[r2SCAN molecular dynamics] Si(111) with a monolayer of Cl in on-top sites (one per top-layer Si), recoil ejection of SiCl from the surface, SiCl with 3 Si-Si bonds to the surface given 8.435 eV of translational energy straight out along the normal, its Si starting 2.06 Å under the highest atom, single run in a 1.15 nm² cell at 0 K: gain in potential energy (at 10.17 fs) = 0.83 eV, gain in potential energy (at 21.46 fs) = 2.55 eV, gain in potential energy (at 36.68 fs) = 4.57 eV, gain in potential energy (at 53.64 fs) = 5.83 eV, gain in potential energy (at 78.43 fs) = 6.30 eV, gain in potential energy (at 106.38 fs) = 7.07 eV